Computed values

Formula & Symmetry & Functional & Exfoliation energy E$_{exf}$ with the layer frozen at its bulk geometry [meV/Å²] & Bulk interlayer spacing [Å] & Shortest distance between atoms in adjacent layers [Å] \\
\hline
bismuth triazide & #2 & r²SCAN+rVV10 & 30.8 & 6.63 & 2.85 \\
TlIn2TaCl8 & P-1 & r²SCAN+rVV10 & 14.2 & 4.48 & 3.33 \\
SnGeTe$_{3}$ & #14 & r²SCAN+rVV10 & 28.2 & 7.62 & 3.67 \\